Computed values

Crystal, System, Functional, Remark, Surface deformation energy [eV], Adsorbate strain energy (distortion/interaction analysis) [eV], Interaction energy between the distorted adsorbate and distorted surface [eV], Nonlocal dispersion contribution to the adsorption energy [eV], ΔZPE of adsorption [eV], Highest-frequency harmonic mode of the adsorbate [cm^-1]
F2 adsorbed on the α-quartz SiO2 (0001) surface (9.7 geminal silanols nm⁻²), 0.70 intact molecules per nm², r2SCAN+rVV10, "at best metastable, as a reacted form is lower in r2SCAN+rVV10", 0.01, 0.00, -0.20, -0.10, 0.02, 967